compound & space group & method & calculated minimum direct band gap [eV] \\
\hline
α-Li₃N & - & HSE06@PBE & 2.304 \\
MgGeNP & P3m1, trigonal & optB88-vdW & 1.957 \\
ZrSiO₄ & F4̄3m, cubic & GW (G0W0@PBE) & 6.840 \\
K3RbSeO4 & R3m & vdW-DF-cx & 1.549 \\